First-principles data

With PET-OMat-S (machine-learned potential), we obtain for ordered Ta$_{2.5}$Nb$_{0.5}$CN$_2$ (space group Cm) (uniaxial strain ε = -1.5% along [001]) a mean atomic volume of 11.7 A^3/atom. Calculations on karelianite (V$_2$O$_3$) (+1.5% shear, axes [0001] and [1$\bar{1}$00]) with PBEsol yield a magnetic moment of 0.44 Bohr magnetons per atom. Calculations on Zr$_3$CN (space group R3c) (+1.2% (0001) biaxial strain) with PBEsol yield a DOS within ~0.2 eV of E$_F$ of 0.791 states/eV per atom. With rev-vdW-DF2, we obtain for AlBN$_2$ (space group P$\bar{6}$m2) a calculated band gap of 2.39 eV.